Computed values

* SrIrGe2 (space group R-3m): r²SCAN lowest q = 0 optical phonon frequency ν_opt (minus sign if imaginary) 49.70 cm^-1
* 6H-SiC (space group P63mc), at 5 GPa: PBEsol lowest q = 0 optical phonon frequency ν_opt (minus sign if imaginary) 139.8 cm^-1, orientation-averaged phonon thermal conductivity at room temperature 402.2 W/mK, in-plane (⊥ c) lattice thermal conductivity at room temperature 457.1 W/mK, phonon thermal conductivity along the c-axis at room temperature 292.5 W/mK, Tr(κL)/3 at room temperature with zero isotopic mass variance 458.0 W/mK [experiment: SiC (6H, P63mc): thermal conductivity 490 W/(m K) (293 K, doping 1e17 cm-3); SiC (6H, P63mc) at ambient pressure: thermal conductivity 490 W/(m K) (single crystal, in the basal plane, 300 K, high purity), thermal conductivity 273 W/(m K) (single crystal, along c, 300 K, semi-insulating)]
* anti-CdI2-type Ti2O (space group P-3m1), [11-20], [1-100] shear strain component = +1.5%: PBEsol lowest q = 0 optical phonon frequency ν_opt (minus sign if imaginary) 157.0 cm^-1
* TiPtHg (space group P4/nmm), [100], [001] shear strain component = +1.2%: MACE-MPA-0 (machine-learned potential) lowest q = 0 optical phonon frequency ν_opt (minus sign if imaginary) 38.96 cm^-1
* Hf3TaO (space group Pm-3m), +4.5% uniaxial strain along [110]: PBEsol lowest q = 0 optical phonon frequency ν_opt (minus sign if imaginary) 99.71 cm^-1
* BaRuAs (space group P4/nmm): PET-OMat-S (machine-learned potential) lowest q = 0 optical phonon frequency ν_opt (minus sign if imaginary) 60.41 cm^-1
* double perovskite Sr2AlTaO6, +2.4% strain along the [001] axis, no transverse cell relaxation: BEEF-vdW lowest q = 0 optical phonon frequency ν_opt (minus sign if imaginary) -31.89 cm^-1
* YScPt (space group P4/nmm): PBEsol lowest q = 0 optical phonon frequency ν_opt (minus sign if imaginary) 28.72 cm^-1